r2SCAN+rVV10 predicts that a free-standing (100) slab of antipolar orthorhombic (Pbca) HfO2 with 7 cation layers (pristine surface, indexed using lattice parameters 10.0, 5.2 and 5.0 Å) (remark: not checked against measurements) has an effective coordination number (ECN) in cation layer 1, counting from the face with higher E_vac of 5.4, an effective coordination number (ECN) in cation layer 2, counting from the face with higher E_vac of 6.8, an effective coordination number (ECN) in cation layer 3, counting from the face with higher E_vac of 6.9, an effective coordination number (ECN) in cation layer 4, counting from the face with higher E_vac of 6.9, an effective coordination number (ECN) in cation layer 5, counting from the face with higher E_vac of 6.9 and an effective coordination number (ECN) in cation layer 6, counting from the face with higher E_vac of 6.9.
r2SCAN+rVV10 predicts that a slab model of the monoclinic ZrO2 (-111) surface (P21/c, free-standing, 2 cation layers) (clean surface) (remark: not checked against measurements) has an effective coordination number in cation layer 1 from the surface, averaged over both faces of 5.8.
r2SCAN+rVV10 predicts that a free-standing (011) film of 8 cation layers cut from polar orthorhombic (Pca21) Hf0.5Zr0.5O2 (polar axis c, Hf and Zr in alternate planes, with 4 H2O taken up on each face and 1 × (H⁺ taken off on the positive face and H⁺ added on the negative face) per 37 Å² cell) (remark: not checked against measurements) has an effective coordination number in cation layer 1, counted from the positively polarized surface of 6.4, an effective coordination number in cation layer 2, counted from the positively polarized surface of 6.9, an effective coordination number in cation layer 3, counted from the positively polarized surface of 6.8, an effective coordination number in cation layer 4, counted from the positively polarized surface of 6.8, an effective coordination number in cation layer 5, counted from the positively polarized surface of 6.8 and an effective coordination number in cation layer 6, counted from the positively polarized surface of 6.7.
r2SCAN+rVV10 predicts that a free-standing (0001) film of 3 cation layers cut from wurtzite (P63mc) GaN (2×2 cell, with 3 × (OH⁻ added on the positive face and H⁺ added on the negative face) per 35 Å² cell) (remark: not checked against measurements) has an effective coordination number in cation layer 1, counted from the positively polarized surface of 3.9, an effective coordination number in cation layer 2, counted from the positively polarized surface of 4.0 and an effective coordination number in cation layer 3, counted from the positively polarized surface of 4.0.
r2SCAN+rVV10 gives a free-standing TiO2(110) thin film (rutile, P42/mnm, 4 cation layers) (clean surface) (remark: not checked against measurements) an effective coordination number in cation layer 1 from the surface, averaged over both faces of 5.0 and an effective coordination number in cation layer 2 from the surface, averaged over both faces of 5.5.